Computed values

Task: estimate the r²SCAN+D3(BJ) result for SrCaAuAs in F-43m.
Answer: calculated electronic band gap 0.62 eV

Task: estimate the r²SCAN+D3(BJ) result for ordered Ga0.875Al0.125S in P3m1 (+1% strain along the [11-20] axis, no transverse cell relaxation).
Answer: strain energy 0.815 meV atom⁻¹ and uniaxial stress (tension positive) 1.201 GPa

Q: What does DFT-PBEsol give for W2Ga in Fmmm?
A: The atomic volume is 15.2 Å^3/atom.

Q: What does HISS give for Rh2Ge in P-62m (on the lattice of Pd2Ge)?
A: The calculated electronic band gap is 0.00 eV.

Q: What does hybrid DFT (HSE06) give for InGa2AlAs4 in Pmm2 (+1.6% biaxial strain in the (001) plane, other dimensions held) (remark: without LO-TO splitting)?
A: The maximum zone-center phonon frequency (no LO-TO splitting) is 362 cm-1.

Task: estimate the DFT-PBEsol result for RbBiO2 in C2/c.
Answer: εs 12.1

Q: What does DFT (r2SCAN) give for CaSb2S3O in Cm?
A: The lowest optical phonon frequency at Γ (imaginary shown as negative) is -92.84 cm-1, the average high-frequency dielectric constant is 6.055 and the mean long-wavelength refractive index is 2.461.

Task: estimate the hybrid DFT (HSE06) result for ordered BeZn2STe1.5Se0.5 in C2 (remark: doubtful: it includes the strain energy of another functional's geometry).
Answer: mixing energy relative to BeZn2SSe2 and BeZn2STe2 in the Imm2 structure 8.773 meV atom⁻¹